DFT results

With r2SCAN+rVV10, we obtain for the potassium indium telluride KInTe₂ (No. 140) a change of the mean refractive index with pressure of 64.83 10⁻³ per GPa, a largest stress-optic coefficient of 46.48 per TPa, a largest acousto-optic figure of merit for longitudinal sound of 114.93 10⁻¹⁵ s³/kg and a largest Brillouin figure n⁷p²/ρv of 2026 10⁻⁹ m² s/kg. Calculations on Na5InO4 (Pmmn) with r2SCAN yield a change of the mean refractive index with pressure of -1.45 10⁻³ per GPa, a largest stress-optic coefficient of 5.59 per TPa, a largest acousto-optic figure of merit for longitudinal sound of 0.90 10⁻¹⁵ s³/kg and a largest Brillouin figure n⁷p²/ρv of 12.2 10⁻⁹ m² s/kg. Calculations on the sodium indium selenide NaInSe₂ (No. 166) with r2SCAN+rVV10 yield a change of the mean refractive index with pressure of 1.76 10⁻³ per GPa, a largest stress-optic coefficient of 12.1 per TPa, a largest acousto-optic figure of merit for longitudinal sound of 12.55 10⁻¹⁵ s³/kg and a largest Brillouin figure n⁷p²/ρv of 180.5 10⁻⁹ m² s/kg. Calculations on Cs2Te2S (Cc) with r2SCAN+rVV10 yield a change of the mean refractive index with pressure of 168.01 10⁻³ per GPa, a largest stress-optic coefficient of 272.19 per TPa, a largest acousto-optic figure of merit for longitudinal sound of 3300 10⁻¹⁵ s³/kg and a largest Brillouin figure n⁷p²/ρv of 15888.6 10⁻⁹ m² s/kg.